## AuCu2Sn4, slab model of the (0001) surface, ~9 Å thick, indexed on the ordered crystal's axes, outermost Sn replaced by In
LDA+SOC results
DOS within ~0.2 eV of EF: 0.481 states/eV per atom

## AgSn4 in Ccce
LDA (VWN) results
DOS within ~0.4 eV of EF: 0.476 states/eV per atom

## Ag2CdSiS2Te2 in Fmm2
M08-SO results
calculated E_gap: 2.60 eV

## Sr5Pt2Sn in Fmmm
r2SCAN results
DOS within ~0.4 eV of EF: 0.544 states/eV per atom

## ScAl3Se4Te2 in C2
HSE06 results
cell volume per atom: 24.7 Å^3/atom

## SrMgAu in Pnma, (001) surface, 17.8 Å film
PBEsol results
surface energy: 0.73 J/m²

## Ba3Sr3BiSb2Cl3 in Cm
PET-MAD-S 1.6 (machine-learned potential) results
cell volume per atom: 38.1 Å^3/atom

## RuPt in P4/mmm
vdW-DF-cx results
remark: doubtful: it includes the strain energy of another functional's geometry
E_f: 0.07 eV per atom

## Ta3WCu4Al4 in Cm, neutral Ta vacancy (next to 5 Al, 7 Cu, 3 Ta and 1 W), 36-atom cell
r2SCAN results
mean outward displacement of first-shell atoms from the defect site: 0.003 Å
max. displacement of host atoms: 0.060 Å

## SrCaNi3(11-20) slab in P3m1, 6.0-Å-thick slab
r2SCAN results
magnetic moment per atom: 0.33 μ_B/atom

## Ti2Ga3(110) slab in P4/m, 8.8-Å-thick slab
r2SCAN results
surface energy: 2.13 J/m²

## CaGa4 in Fmmm
PBEsol results
cell volume per atom: 19.6 Å^3/atom